Computed values

According to DFT (PBEsol), the (1 1 0) surface plane of Sc3PdO (Cmcm, no. 63) (d_slab = 9.5 Å) has a theoretical bandgap of 0.00 eV. At the DFT (r2SCAN) level, the (311) surface of Cu2O (Pn-3m) (3.8 Å film) shows a valence band maximum below the vacuum level of 4.96 eV. Experimentally, Cu2O (Pn-3m) has an ionisation energy of 5.15 eV (photoemission threshold).